Computed values

one-shot HSE06 on r2SCAN+rVV10 orbitals and geometries predicts that a slab model of the orthorhombic Pbcn ZrO₂ (111) surface (free-standing, 5 cation layers) (indices based on a 5.0 × 5.6 × 5.2 Å unit cell, bare surfaces) (remark: not checked against measurements) has an energy of the parent bulk crystal relative to the bulk monoclinic (P21/c) phase of 108.6 meV per cation. one-shot HSE06 on r2SCAN+rVV10 orbitals and geometries gives a free-standing (001) film of 6 cation layers cut from tetragonal (P42/nmc) Hf0.5Zr0.5O2 (indexed on a 3.6 × 3.6 × 5.2 Å cell, Hf and Zr in alternate planes, 1×2 cell, bare) (remark: not checked against measurements) an energy of the parent bulk crystal relative to the bulk monoclinic (P21/c) phase of 125.5 meV per cation.